DFT results

Calculations on Sc2Pd3Ag3 in P63/mmc with r2SCAN yield a plasma frequency of 2.67 eV, a rms Fermi velocity of 3.19 ×10⁵ m/s, a resistivity times mean free path of 23.9 ×10⁻¹⁶ Ω m², a lowest plasma frequency of 2.47 eV, a highest plasma frequency of 3.02 eV and a resistivity times mean free path along best axis of 18.7 ×10⁻¹⁶ Ω m².
With r2SCAN, we obtain for NiAsSe in P21/c a plasma frequency of 3.65 eV, a rms Fermi velocity of 4.05 ×10⁵ m/s, a resistivity times mean free path of 16.1 ×10⁻¹⁶ Ω m², a lowest plasma frequency of 3.14 eV, a highest plasma frequency of 4.13 eV and a resistivity times mean free path along best axis of 12.9 ×10⁻¹⁶ Ω m².
With r2SCAN, we obtain for ordered Cu4Se1.5S1.5 in R-3m a plasma frequency of 2.03 eV, a rms Fermi velocity of 3.33 ×10⁵ m/s, a resistivity times mean free path of 43.9 ×10⁻¹⁶ Ω m², a lowest plasma frequency of 1.97 eV, a highest plasma frequency of 2.05 eV and a resistivity times mean free path along best axis of 43.1 ×10⁻¹⁶ Ω m².
Calculations on NbRhPdPt in I-4m2 with r2SCAN yield a plasma frequency of 4.70 eV, a rms Fermi velocity of 4.16 ×10⁵ m/s, a resistivity times mean free path of 11.4 ×10⁻¹⁶ Ω m², a lowest plasma frequency of 4.64 eV, a highest plasma frequency of 4.81 eV and a resistivity times mean free path along best axis of 10.1 ×10⁻¹⁶ Ω m².
With r2SCAN+rVV10, we obtain for FrHPo in Amm2 a plasma frequency of 3.72 eV, a rms Fermi velocity of 6.30 ×10⁵ m/s, a resistivity times mean free path of 40.8 ×10⁻¹⁶ Ω m², a lowest plasma frequency of 0.41 eV, a highest plasma frequency of 6.41 eV and a resistivity times mean free path along best axis of 14.9 ×10⁻¹⁶ Ω m².
Calculations on Rh2HfSi in Cmcm with r2SCAN yield a plasma frequency of 3.80 eV, a rms Fermi velocity of 4.02 ×10⁵ m/s, a resistivity times mean free path of 15.0 ×10⁻¹⁶ Ω m², a lowest plasma frequency of 3.06 eV, a highest plasma frequency of 4.85 eV and a resistivity times mean free path along best axis of 9.94 ×10⁻¹⁶ Ω m².
With r2SCAN, we obtain for MgPdAgAl in F-43m a plasma frequency of 8.23 eV, a rms Fermi velocity of 12.1 ×10⁵ m/s and a resistivity times mean free path of 8.83 ×10⁻¹⁶ Ω m².
Calculations on CaIrZnGe2 in I-4m2 with r2SCAN yield a plasma frequency of 4.24 eV, a rms Fermi velocity of 5.03 ×10⁵ m/s, a resistivity times mean free path of 14.7 ×10⁻¹⁶ Ω m², a lowest plasma frequency of 3.71 eV, a highest plasma frequency of 4.48 eV and a resistivity times mean free path along best axis of 13.0 ×10⁻¹⁶ Ω m².